Computed values

| Compound | Space group | Case | Functional | Remark | Result | observed |
|---|---|---|---|---|---|---|
| intermetallic LuNb2Al4 | I4/mmm, No. 139 | - | MACE-MPA-0 (machine-learned potential) | - | Hill-averaged shear modulus G_H 64.24 GPa; modulus of elasticity (Hill average) 164.2 GPa; elastic tensor component C11 175.6 GPa; elastic tensor component C12 93.04 GPa; elastic tensor component C13 81.97 GPa; elastic tensor component C33 252.2 GPa | - |
| Sr2CuPBi | P21/m, No. 11 | - | MACE-MPA-0 (machine-learned potential) | - | Hill-averaged shear modulus G_H 14.13 GPa; modulus of elasticity (Hill average) 36.06 GPa; polycrystalline Poisson's ratio ν (Hill average) 0.276; polycrystalline longitudinal sound velocity 2.967 km/s; polycrystalline shear wave velocity 1.650 km/s; Debye temperature (elastic) 174.8 K | - |
| CO2 | P42/mnm, No. 136 | - | vdW-DF-cx | - | Hill-averaged shear modulus G_H 2.67 GPa; modulus of elasticity (Hill average) 6.85 GPa; elastic tensor component C11 6.29 GPa; elastic tensor component C12 4.67 GPa; elastic tensor component C13 4.62 GPa | CO2 (solid, Pa-3): Young's modulus 13.12 GPa (80 K) |
| AgLa2LiO2Te2 | P-4m2, No. 115 | - | MACE-MPA-0 (machine-learned potential) | - | Hill-averaged shear modulus G_H 26.64 GPa; modulus of elasticity (Hill average) 69.24 GPa; elastic tensor component C11 108.8 GPa; elastic tensor component C12 37.40 GPa; elastic tensor component C13 39.54 GPa; elastic tensor component C33 74.70 GPa | - |
| KGdTe2 | R-3m | - | r²SCAN | - | Hill-averaged shear modulus G_H 18.55 GPa; modulus of elasticity (Hill average) 45.97 GPa; elastic tensor component C11 59.10 GPa; elastic tensor component C12 15.69 GPa; elastic tensor component C13 17.72 GPa; elastic tensor component C33 45.26 GPa | - |
| Mn3ZnC2 | P63/mmc | spins ferromagnetic | r²SCAN | doubtful | Hill-averaged shear modulus G_H 99.19 GPa; modulus of elasticity (Hill average) 247.2 GPa; elastic tensor component C11 299.1 GPa; elastic tensor component C12 88.66 GPa; elastic tensor component C13 98.80 GPa; elastic tensor component C33 289.4 GPa | - |
| TiTaO4 | I-4m2 | - | CHGNet 0.3.0 (machine-learned potential) | - | Hill-averaged shear modulus G_H 20.83 GPa; modulus of elasticity (Hill average) 58.89 GPa; elastic tensor component C11 267.2 GPa; elastic tensor component C12 122.0 GPa; elastic tensor component C13 92.54 GPa; elastic tensor component C33 90.18 GPa | - |
| iridium ruthenium telluride Ir3RuTe8 | R-3, No. 148 | - | SevenNet-0 (machine-learned potential) | - | Hill-averaged shear modulus G_H 35.71 GPa; modulus of elasticity (Hill average) 97.59 GPa; elastic tensor component C11 170.5 GPa; elastic tensor component C12 98.92 GPa; elastic tensor component C13 97.27 GPa; elastic tensor component C33 168.1 GPa | - |
| mercury manganese telluride HgMnTe2 | P3m1, No. 156 | - | PET-OMat-S (machine-learned potential) | not the ground state | Hill-averaged shear modulus G_H 11.71 GPa; modulus of elasticity (Hill average) 31.59 GPa; elastic tensor component C11 51.83 GPa; elastic tensor component C12 30.31 GPa; elastic tensor component C13 22.06 GPa; elastic tensor component C33 60.35 GPa | - |
| intermetallic TiW2CrCo8 | P3m1, No. 156 | - | MACE-MPA-0 (machine-learned potential) | - | Hill-averaged shear modulus G_H 85.31 GPa; modulus of elasticity (Hill average) 223.7 GPa; elastic tensor component C11 331.2 GPa; elastic tensor component C12 143.0 GPa; elastic tensor component C13 130.1 GPa; elastic tensor component C33 307.4 GPa | - |
| Ga2InNAs2 | P3m1, No. 156 | - | PET-OMat-S (machine-learned potential) | - | Hill-averaged shear modulus G_H 17.16 GPa; modulus of elasticity (Hill average) 47.16 GPa; elastic tensor component C11 74.04 GPa; elastic tensor component C12 59.51 GPa; elastic tensor component C13 40.72 GPa; elastic tensor component C33 143.5 GPa | - |
| intermetallic YRuPd | Imma, No. 74 | - | PET-OMat-S (machine-learned potential) | - | Hill-averaged shear modulus G_H 49.44 GPa; modulus of elasticity (Hill average) 132.1 GPa; polycrystalline Poisson's ratio ν (Hill average) 0.335; polycrystalline longitudinal sound velocity 4.732 km/s; polycrystalline shear wave velocity 2.355 km/s; Debye temperature (elastic) 298.0 K | - |
| Ti4RuAl5 | P4/mmm | - | PET-OMat-S (machine-learned potential) | - | Hill-averaged shear modulus G_H 68.75 GPa; modulus of elasticity (Hill average) 172.3 GPa; elastic tensor component C11 197.7 GPa; elastic tensor component C12 70.75 GPa; elastic tensor component C13 92.02 GPa; elastic tensor component C33 146.3 GPa | - |
| TiVCu | Cmmm | - | PET-OMat-S (machine-learned potential) | - | Hill-averaged shear modulus G_H 36.27 GPa; modulus of elasticity (Hill average) 99.65 GPa; polycrystalline Poisson's ratio ν (Hill average) 0.374; polycrystalline longitudinal sound velocity 5.298 km/s; polycrystalline shear wave velocity 2.379 km/s; Debye temperature (elastic) 331.3 K | - |
| BiGaCl6 | R-3 | on the lattice of BiAlCl6 | r²SCAN | - | Hill-averaged shear modulus G_H 19.60 GPa; modulus of elasticity (Hill average) 49.41 GPa; elastic tensor component C11 57.28 GPa; elastic tensor component C12 14.64 GPa; elastic tensor component C13 26.09 GPa | - |
| intermetallic FeIr4Zn2Sn | P4/mmm, No. 123 | - | MACE-MPA-0 (machine-learned potential) | doubtful: it relaxed to a cell whose proportions differ from the given one's by over 8% | Hill-averaged shear modulus G_H 51.74 GPa; modulus of elasticity (Hill average) 143.8 GPa; elastic tensor component C11 321.9 GPa; elastic tensor component C12 129.7 GPa; elastic tensor component C13 212.5 GPa; elastic tensor component C33 214.4 GPa | - |
| intermetallic Ni6AgAl2 | Fmmm, No. 69 | - | PET-OMat-S (machine-learned potential) | - | Hill-averaged shear modulus G_H 59.48 GPa; modulus of elasticity (Hill average) 159.4 GPa; polycrystalline Poisson's ratio ν (Hill average) 0.340; polycrystalline longitudinal sound velocity 5.582 km/s; polycrystalline shear wave velocity 2.747 km/s; Debye temperature (elastic) 400.8 K | - |
| tungsten selenide W3Se4 | R-3, No. 148 | - | MACE-MPA-0 (machine-learned potential) | - | Hill-averaged shear modulus G_H 16.38 GPa; modulus of elasticity (Hill average) 41.07 GPa; elastic tensor component C11 47.89 GPa; elastic tensor component C12 11.90 GPa; elastic tensor component C13 20.92 GPa; elastic tensor component C33 48.25 GPa | - |
| HgAu2GeS4 | Pmn21, No. 31 | - | MACE-MPA-0+D3(BJ) (machine-learned potential) | - | Hill-averaged shear modulus G_H 6.73 GPa; modulus of elasticity (Hill average) 19.14 GPa; polycrystalline Poisson's ratio ν (Hill average) 0.421; polycrystalline longitudinal sound velocity 2.587 km/s; polycrystalline shear wave velocity 0.955 km/s; Debye temperature (elastic) 114.6 K | - |
| ordered Hf0.5Ti0.5O2 | Cmmm, No. 65 | - | PET-OMat-S (machine-learned potential) | - | Hill-averaged shear modulus G_H 102.3 GPa; modulus of elasticity (Hill average) 264.4 GPa; polycrystalline Poisson's ratio ν (Hill average) 0.292; polycrystalline longitudinal sound velocity 7.121 km/s; polycrystalline shear wave velocity 3.857 km/s; Debye temperature (elastic) 564.7 K | - |
| ordered Al2S0.5Se2.5 | C2/m, No. 12 | - | PET-OMAD-S (machine-learned potential) | - | Hill-averaged shear modulus G_H 33.38 GPa; modulus of elasticity (Hill average) 83.18 GPa; polycrystalline Poisson's ratio ν (Hill average) 0.246; polycrystalline longitudinal sound velocity 4.756 km/s; polycrystalline shear wave velocity 2.761 km/s; Debye temperature (elastic) 334.5 K | - |
| Sc4RhAu2Ga | R-3m | - | MACE-MPA-0 (machine-learned potential) | - | Hill-averaged shear modulus G_H 34.65 GPa; modulus of elasticity (Hill average) 91.65 GPa; elastic tensor component C11 138.1 GPa; elastic tensor component C12 65.35 GPa; elastic tensor component C13 53.02 GPa; elastic tensor component C33 155.1 GPa | - |
| intermetallic Rh4NiCu | P3m1, No. 156 | - | PET-OMat-S (machine-learned potential) | - | Hill-averaged shear modulus G_H 85.37 GPa; modulus of elasticity (Hill average) 225.5 GPa; elastic tensor component C11 356.2 GPa; elastic tensor component C12 147.3 GPa; elastic tensor component C13 135.0 GPa; elastic tensor component C33 339.1 GPa | - |
| intermetallic Fe3PdNi12 | P4/mmm, No. 123 | - | PET-OMat-S (machine-learned potential) | - | Hill-averaged shear modulus G_H 90.63 GPa; modulus of elasticity (Hill average) 232.6 GPa; elastic tensor component C11 251.4 GPa; elastic tensor component C12 142.8 GPa; elastic tensor component C13 141.8 GPa; elastic tensor component C33 252.8 GPa | - |
| cadmium zinc mercury telluride CdZn2HgTe4 | I-4, No. 82 | - | PET-MAD-S 1.6 (machine-learned potential) | - | Hill-averaged shear modulus G_H 17.71 GPa; modulus of elasticity (Hill average) 46.68 GPa; elastic tensor component C11 58.27 GPa; elastic tensor component C12 35.80 GPa; elastic tensor component C13 35.19 GPa; elastic tensor component C33 55.80 GPa | - |
| strontium calcium rhodium oxide SrCaRh2O6 | C2/m, No. 12 | - | SevenNet-0 (machine-learned potential) | - | Hill-averaged shear modulus G_H 57.41 GPa; modulus of elasticity (Hill average) 151.5 GPa; polycrystalline Poisson's ratio ν (Hill average) 0.320; polycrystalline longitudinal sound velocity 6.037 km/s; polycrystalline shear wave velocity 3.108 km/s; Debye temperature (elastic) 452.6 K | - |
| intermetallic Ni2Au3CuSn6 | P-31c, No. 163 | - | MACE-MPA-0 (machine-learned potential) | - | Hill-averaged shear modulus G_H 29.71 GPa; modulus of elasticity (Hill average) 79.56 GPa; maximum zone-centre vibrational frequency of the computational cell 202.4 cm-1; total energy with respect to the P-31m configuration with 67% unlike-atom pairs 0.956 meV atom⁻¹; polycrystalline Poisson's ratio ν (Hill average) 0.339; polycrystalline longitudinal sound velocity 3.509 km/s | - |
| In5P2Bi2Sb | C2, No. 5 | - | MACE-MPA-0 (machine-learned potential) | - | Hill-averaged shear modulus G_H 15.50 GPa; modulus of elasticity (Hill average) 41.53 GPa; polycrystalline Poisson's ratio ν (Hill average) 0.340; polycrystalline longitudinal sound velocity 3.290 km/s; polycrystalline shear wave velocity 1.620 km/s; Debye temperature (elastic) 168.7 K | - |
| intermetallic Rh7Co | Fm-3m, No. 225 | - | PET-OMat-S (machine-learned potential) | not the ground state | Hill-averaged shear modulus G_H 135.6 GPa; modulus of elasticity (Hill average) 338.3 GPa; elastic tensor component C11 351.6 GPa; elastic tensor component C12 159.3 GPa; elastic tensor component C44 170.6 GPa; polycrystalline Poisson's ratio ν (Hill average) 0.248 | - |
| intermetallic FePt6Pd | I4/mmm, No. 139 | - | EAM (force field) | - | Hill-averaged shear modulus G_H 75.58 GPa; modulus of elasticity (Hill average) 208.4 GPa; maximum zone-centre vibrational frequency of the computational cell 199.8 cm-1; polycrystalline Poisson's ratio ν (Hill average) 0.379; polycrystalline longitudinal sound velocity 4.492 km/s; polycrystalline shear wave velocity 1.984 km/s | - |
| intermetallic BaAu2 | Cmmm, No. 65 | - | PET-OMat-S (machine-learned potential) | - | Hill-averaged shear modulus G_H 15.38 GPa; modulus of elasticity (Hill average) 41.32 GPa; polycrystalline Poisson's ratio ν (Hill average) 0.343; polycrystalline longitudinal sound velocity 2.538 km/s; polycrystalline shear wave velocity 1.240 km/s; Debye temperature (elastic) 134.3 K | - |
| GaBN2 | R3m, No. 160 | - | PET-OMAD-S (machine-learned potential) | - | Hill-averaged shear modulus G_H 135.6 GPa; modulus of elasticity (Hill average) 342.8 GPa; elastic tensor component C11 382.0 GPa; elastic tensor component C12 175.4 GPa; elastic tensor component C13 111.3 GPa; elastic tensor component C33 644.7 GPa | - |